Calculated properties

| Formula | Space group | Case | Method | Result |
|---|---|---|---|---|
| SnSi$_4$ | Cm | - | vdW-DF3-opt2 | calculated energy gap between occupied and unoccupied states 0.032 eV |
| Cu$_2$AgCa$_2$(010) slab | C2/c | 5.6 Å thick layer | HSE06 hybrid DFT | workfunction 3.06 eV |